Calculated properties

Compound & Space group & Case & Method & Remark & Substitution energy E_sub [eV] \\
\hline
orthorhombic PW & - & bismuth incorporated on the phosphorus sublattice (BiP), 1 of 16 replaced & DFT-r2SCAN & - & 4.33 \\
intermetallic RuAl6 & No. 63 & magnesium incorporated on the ruthenium sublattice (MgRu), 1 of 4 replaced & MACE-MPA-0 (machine-learned potential) & - & 3.73 \\
BaTa4O6 & P4/mmm & Zr substituting for Ba, 1 in 4 & DFT-HSE06 & doubtful: it includes the strain energy of another functional's geometry & 4.44 \\
Al2AsGa2N3 & No. 1 & sulfur incorporated on the arsenic sublattice (SAs) (next to 1 Al and 3 Ga), 1 of 4 replaced & DFT-HSE06 & doubtful: it includes the strain energy of another functional's geometry & -0.83 \\
blue gold (AuIn2) & - & bismuth incorporated on the indium sublattice (BiIn), 1 of 16 replaced & r2SCAN+rVV10 & doubtful & 0.70 \\
Al8C3N4 & No. 166 & tin incorporated on the aluminum sublattice (SnAl) (next to 1 C and 3 N), 1 of 24 replaced & DFT (LDA) & doubtful: it includes the strain energy of another functional's geometry & 2.99 \\
tin platinum selenide (SnPt3Se8) & No. 164 & niobium incorporated on the platinum sublattice (NbPt) (site 1 of 2), 1 of 9 replaced & MS-PBEl & doubtful: it includes the strain energy of another functional's geometry & -0.34 \\
AuAl & P-31m & Sn substituting for Al, 1 in 18 & rev-vdW-DF2 & doubtful: it includes the strain energy of another functional's geometry & 1.30 \\
wolframite-type ScNbO4 & P2/c & Er substituting for Sc, 1 in 4 & DFT-PBEsol & - & 0.44 \\
Zr2PdNiCu2In2 & P-4m2 & Co substituting for Ni, 1 in 4 & MACE-MPA-0 (machine-learned potential) & - & 0.45 \\
intermetallic Sc2AgGa & No. 123 & germanium incorporated on the gallium sublattice (GeGa), 1 of 8 replaced & DFT-r2SCAN & - & -0.18 \\
platinum sulfide (PtS) & No. 84 & calcium incorporated on the platinum sublattice (CaPt) (site 1 of 3), 1 of 16 replaced & MS-PBEl & doubtful: it includes the strain energy of another functional's geometry & -1.78 \\
In4P3As & P3m1 & S substituting for As (site 1 of 2), 1 in 6 & MACE-MPA-0 (machine-learned potential) & - & -0.38 \\
intermetallic CaPtPdGa2 & No. 119 & germanium incorporated on the gallium sublattice (GeGa), 1 of 10 replaced & WC & doubtful: it includes the strain energy of another functional's geometry & 0.00 \\
intermetallic TiNbCo6 & No. 225 & hafnium incorporated on the titanium sublattice (HfTi), 1 of 4 replaced & r2SCAN-L & doubtful: it includes the strain energy of another functional's geometry & 0.14 \\
layered perovskite O4RuSr2 & - & arsenic incorporated on the oxygen sublattice (AsO) (next to 1 Ru), 1 of 20 replaced & DFT-HSE06 & doubtful: it includes the strain energy of another functional's geometry & 6.01 \\